Calculated properties

Q: What does r²SCAN+rVV10 give for CsNa<sub>2</sub>Cu<sub>3</sub>As<sub>2</sub> [R-3m]?
A: The theoretical density is 4.62 g/cm^3, the energy relative to competing phases is 9 meV per atom and the crystal binding energy relative to isolated atoms is 3.06 eV/atom.

Q: What does r²SCAN+rVV10 give for Cs2PdPb6 [P-62m]?
A: The theoretical density is 7.81 g/cm^3, the energy relative to competing phases is 73 meV per atom, the crystal binding energy relative to isolated atoms is 2.95 eV/atom and the DOS at the Fermi level is 0.50 per eV per atom.

Task: estimate the DFT-r2SCAN result for ScSbO<sub>4</sub> [Cmmm].
Answer: theoretical density 5.39 g/cm^3

Task: estimate the DFT-PBEsol result for NaAlSi3 [I4mm].
Answer: theoretical density 2.34 g/cm^3 and DOS at the Fermi level 0.27 per eV per atom